formula  case  theory  remark  result
(3-aminopropyl)triethoxysilane adsorbed on Si(100)-(2×1), with one H on each dimer atom  molecular adsorption, coverage 0.42 nm⁻²  HSE06-D3//r²SCAN+rVV10  not checked against measurements  electronic adsorption energy ΔE<sub>ads</sub>, exothermic negative -0.71 eV
HCOOH bound to hydroxylated α-Al<sub>2</sub>O<sub>3</sub>(0001), areal density of bridging OH 15.3/nm²  molecular adsorption, coverage 0.73 nm⁻²  r²SCAN+rVV10  not checked against measurements  electronic adsorption energy ΔE<sub>ads</sub>, exothermic negative -1.03 eV
N<sub>2</sub> on Ru(10-11)  -  optB88-vdW//rev-vdW-DF2  the same calculation in rev-vdW-DF2 missed its lab check  adsorbate binding energy (negative = attractive) -0.83 eV; formation energy relative to NH<sub>3</sub>(g) and H<sub>2</sub>(g) 0.72 eV
2-dimethylaminoethanol adsorbed on α-cristobalite SiO2(101) with 4.9 single silanols per nm²  molecular adsorption, coverage 0.61 nm⁻²  RPBE-D3//r²SCAN+rVV10  the same calculation in r2SCAN+rVV10 missed its lab check  electronic adsorption energy ΔE<sub>ads</sub>, exothermic negative -1.05 eV
CH<sub>2</sub>CHCHCCH<sub>2</sub> on Mo(111)  -  RPBE//rev-vdW-DF2  the same calculation in rev-vdW-DF2 missed its lab check  adsorbate binding energy (negative = attractive) -2.14 eV; formation energy relative to CH<sub>4</sub>(g) and H<sub>2</sub>(g) 5.41 eV
SiMe3(NHSiMe3) adsorbed on W(110), with half a layer of O in threefold hollows (2×1)  coverage 0.88 per nm², intact  rev-vdW-DF2  not checked against measurements  electronic adsorption energy ΔE<sub>ads</sub>, exothermic negative -0.71 eV
SiBr2 adsorbed on Si-terminated hexagonal MoSi2(10-11)  -  optB88-vdW//rev-vdW-DF2  the same calculation in rev-vdW-DF2 missed its lab check; some starts fell apart, so it may be short-lived  adsorbate binding energy (negative = attractive) -2.43 eV; formation energy w.r.t. HBr(g) + SiH<sub>4</sub>(g) + H<sub>2</sub>(g) -2.70 eV
clean monoclinic HfO<sub>2</sub>(001) substrate after WF<sub>6</sub> adsorption  molecular adsorption, coverage 0.95 nm⁻²  rev-vdW-DF2//r²SCAN+rVV10  not checked against measurements; the surface is metastable, as it has a lower form; at best metastable, as a reacted form is lower in r2SCAN+rVV10; a bond of the surface opens  electronic adsorption energy ΔE<sub>ads</sub>, exothermic negative -2.87 eV
SiHMe3 adsorbed on TiN(111), with a full layer of NH in the places of the next N  molecular adsorption, coverage 1.08 nm⁻²  rev-vdW-DF2  not checked against measurements; an idealized termination  electronic adsorption energy ΔE<sub>ads</sub>, exothermic negative -0.39 eV
N<sub>2</sub> on amorphous Si<sub>3</sub>N<sub>4</sub> bearing NH<sub>2</sub> and NH at 4.3 and 4.3 per nm², respectively  molecular adsorption, coverage 0.86 nm⁻²  HSE06-D3//r²SCAN+rVV10  not checked against measurements; one small patch, and a learned potential made the glass; the surface is metastable, as it has a lower form  electronic adsorption energy ΔE<sub>ads</sub>, exothermic negative -0.20 eV
dicobalt hexacarbonyl tert-butylacetylene adsorbed on amorphous InGaZnO4 with 6.9 OH per nm²  molecular adsorption, coverage 0.43 nm⁻²  rev-vdW-DF2//r²SCAN+rVV10  not checked against measurements; one small patch, and a learned potential made the glass; the surface is metastable, as it has a lower form  electronic adsorption energy ΔE<sub>ads</sub>, exothermic negative -0.76 eV
Ta(CH<sub>3</sub>O)<sub>5</sub> adsorbed on the Si-terminated TaSi<sub>2</sub>(10-12) surface  -  optB88-vdW//rev-vdW-DF2  the same calculation in rev-vdW-DF2 missed its lab check  adsorbate binding energy (negative = attractive) -1.78 eV; E<sub>form</sub> using solid Ta and CH<sub>4</sub>, H<sub>2</sub>O and H<sub>2</sub> gases as references -0.30 eV